{"formula": "C₉H₁₂INO₃", "sg": "P2₁", "xc": "r2SCAN+rVV10 shifted to the HSE06 gap", "long-wavelength refractive index": 1.76, "high-frequency relative permittivity": 3.09, "589 nm refractive index": 1.80, "Δn(λ → ∞)": 0.055, "birefringence (λ = 589 nm)": 0.065, "Abbe value": 26}
{"formula": "TaV₆Ru₅", "sg": "Immm", "xc": "r²SCAN", "heat of formation [eV/atom]": -0.3}
{"formula": "filled skutterudite NdOs₄Sb₁₂", "xc": "r²SCAN", "Bader volume averaged over Nd sites [Å3]": 22.2, "Bader volume averaged over Os sites [Å3]": 21.7, "Bader volume averaged over Sb sites [Å3]": 25.1}
{"formula": "La₃Mn₂N₆", "sg": "I4/mmm", "xc": "r²SCAN", "compression modulus [GPa]": 160}
{"formula": "C₁₄H₁₁NO₂", "sg": "P1̄", "xc": "r2SCAN+rVV10", "conduction-band density-of-states effective mass [mₑ]": 1.6, "effective density of states at the conduction band edge at 300 K [cm⁻³]": 5e+19, "splitting between the lowest and second-lowest conduction bands [eV]": 0.15, "hole effective mass mh* [mₑ]": 9.6, "hole DOS mass mdh [mₑ]": 11, "hole effective density of states (Nv) at 300 K [cm⁻³]": 9.3e+20}
{"formula": "Na₂MnSe₂", "sg": "Ibam", "xc": "r2SCAN+rVV10", "V/N [Å3/atom]": 24}
{"formula": "Rb₂AuAsS₄", "sg": "P2₁/m", "xc": "r2SCAN+rVV10", "As 4p PDOS per atom integrated over occupied states": 2.8, "S 3p PDOS per atom integrated over occupied states": 4.7, "normalized first moment of the occupied S 3p projected density of states about the VBM [eV]": -2.27}
{"formula": "WTe₂I", "sg": "Pmmn", "xc": "r2SCAN+rVV10", "(ρλ)_max (worst transport axis) [×10⁻¹⁶ Ω m²]": 278}